Calculated properties

## K2Be2Si3O9 (P2_1/c)
DFT-r2SCAN results
electrons per atom (filled shells, K 3p): 6.0
band centre from the valence band top (filled shells, K 3p): -11.17 eV
electrons per atom (filled shells, Si 3p): 0.9
band centre from the valence band top (filled shells, Si 3p): -4.42 eV
electrons per atom (filled shells, O 2p): 5.2
band centre from the valence band top (filled shells, O 2p): -2.62 eV

## CaNpZrO6 (P-31c)
r2SCAN+U results
mean Bader charge (Ca): 1.68 e
mean Bader charge (Np): 2.81 e
mean Bader charge (Zr): 2.64 e
mean Bader charge (O): -1.19 e

## Al3Np(BO3)4 (C2)
DFT-r2SCAN results
magnetic moment: 0.20 μB/atom

## La2YAg6 (P6/mmm)
DFT-r2SCAN results
states at the Fermi level per eV per atom of its element (La 5d): 1.48
states at the Fermi level per eV per atom of its element (La 4f): 0.17
states at the Fermi level per eV per atom of its element (Y 4d): 1.20
states at the Fermi level per eV per atom of its element (Ag 4d): 0.044

## Fe7Ir (P4/mmm)
DFT-r2SCAN results
formation energy: -0.09 eV/atom

## AgMnO2 (Cmcm)
r2SCAN+U results
volume: 12.6 Å³/atom

## BaMgCuSn2 (I-4m2)
DFT-r2SCAN results
field gradient Vzz (Sn): -12.1 ×10²¹ V/m²
field gradient's asymmetry (Sn): 0.95

## Ag3MnCr8S16 (R3m)
DFT-r2SCAN results
volume: 18.6 Å³/atom